DFT results

We ran r2SCAN+rVV10 on TlLi2RbBr6 in No. 146 and found that its Vzz(Rb) is 3.58 ×10²¹ V/m², its Rb quadrupolar asymmetry parameter ηQ is 0.00, its magnitude of CQ(Rb) is 11.6 MHz, its maximum rubidium nuclear quadrupole resonance (NQR) frequency is 5.78 MHz, its Vzz(Tl) is 0.141 ×10²¹ V/m² and its Tl quadrupolar asymmetry parameter ηQ is 0.00.
When CrP2O7 in No. 2 is calculated with r2SCAN+U, the net magnetic moment μ is 0.00 μB/atom.